We ran DD-r2SCAN on indium at a substitutional site adjacent to indium at a substitutional site in diamond cubic Si [Fd-3m] (total magnetic moment 0 μB for q = 0 and 1 μB for q = -1) (remark: such values missed their lab check) and found that its free-to-bound emission linewidth at 0 K (electron capture in charge state 0) is 0.14 eV and its photoluminescence linewidth at 0 K for recombination of a valence-band hole with the defect in charge state -1 is 0.12 eV.

We ran r²SCAN on carbon replacing silicon adjacent to carbon replacing silicon in beta-Si3N4 (M_tot = 0 μ_B at q = 0, M_tot = 1 μ_B at q = -1, metastable state at q = 0) (remark: one charge is never the lowest (negative U); the pair isn't bound at some charges; such values missed their lab check) and found that its free-to-bound emission linewidth at 0 K (electron capture in charge state 0) is 0.61 eV and its photoluminescence linewidth at 0 K for recombination of a valence-band hole with the defect in charge state -1 is 0.65 eV.

When nitrogen replacing oxygen adjacent to nitrogen replacing oxygen in baddeleyite-type HfO2 (4-fold Hf-coordinated O site (mean distance 2.20 Å) and 4-fold Hf-coordinated O site (mean distance 2.20 Å), total magnetic moment 1 μB for q = -1 and 0 μB for q = -2, metastable configuration for q = -2) is calculated with DD-r2SCAN (remark: one charge is never the lowest (negative U); the pair isn't bound at some charges; such values missed their lab check), the free-to-bound emission linewidth at 0 K (electron capture in charge state -1) is 0.54 eV.

We ran HISS on tungsten replacing hafnium adjacent to a hydrogen interstitial in ordered Hf0.5Zr0.5O2 [Pc] (total magnetic moment 0 μB for q = +3 and 1 μB for q = +2) (remark: the pair isn't bound at some charges; the host also self-traps holes; such values missed their lab check) and found that its photoluminescence linewidth at 0 K for recombination of a valence-band hole with the defect in charge state +2 is 0.54 eV.

When cobalt replacing silicon in zincblende SiC (total magnetic moment 0 μB for q = +1 and 1 μB for q = 0) is calculated with r²SCAN (remark: such values missed their lab check), the free-to-bound emission linewidth at 0 K (electron capture in charge state +1) is 0.36 eV and the photoluminescence linewidth at 0 K for recombination of a valence-band hole with the defect in charge state 0 is 0.34 eV.

We ran HSE06 on Ca on Ga's site next to a vacancy of Ga in β-Ga2O3 [C2/m] (on the Ga site with 4 O neighbours at a mean 1.84 Å and the Ga site with 6 O neighbours at a mean 2.00 Å, net spin 2 μB at charge 0 and 1 μB at charge -1) (remark: the same atoms are lower as another defect; such values missed their lab check) and found that its free-to-bound emission linewidth at 0 K (electron capture in charge state 0) is 0.57 eV.

When nickel replacing zirconium in monoclinic ZrO2 (M_tot = 2 μ_B at q = +2, M_tot = 1 μ_B at q = +1, metastable state at q = +1) is calculated with HISS (remark: the same atoms are lower as another defect; such values missed their lab check), the free-to-bound emission linewidth at 0 K (electron capture in charge state +2) is 0.58 eV.

When Sn on Al's site in alpha-Al2O3 [R-3c] (net spin 0 μB at charge +1 and 1 μB at charge 0) is calculated with HISS (remark: one charge is never the lowest (negative U); such values missed their lab check), the photoluminescence linewidth at 0 K for recombination of a valence-band hole with the defect in charge state 0 is 0.77 eV.